When a regular C-C bond with added N near the interface of SiO2 on the polar faces of 4H-SiC (model 4) (1.1 Å into the 4H-SiC from interface 1, the Si face, (0001), of 4H-SiC against SiO2) is calculated with TASK (remark: one site in one model; shallow levels aren't counted; the passivant doesn't stay bonded at the defect; the defect moves or rebonds away from this site; includes a wider rearrangement of the stack), the equilibrium defect charge at EF − EV = 0, referenced to the 4H-SiC valence band is 1 e and the most stable charge state when EF lies at the CBM of 4H-SiC is -1 e.